First-principles data

Crystal, Case, Functional, Remark, "Infrared intensity per cell, sum of the two in-plane polarizations [km/mol]"
α-cristobalite SiO2(101) with 4.9 single silanols per nm², "band of the O-H stretch of weakly hydrogen-bonded OH bonded to Si (2 modes per cell) at the reacting site after the step In-O-H* + HfCl4 → In-O-HfCl3* + HCl (earlier: InMe3 binds at O-H and loses Me as CH4, then H2O replaces the grafted group's Me with OH, releasing CH4 (twice)), 1.6 nm² cell", PBEsol, "not checked against measurements; another conformer than in r2SCAN+rVV10; the product may have lower forms; rough, from few k-points", 870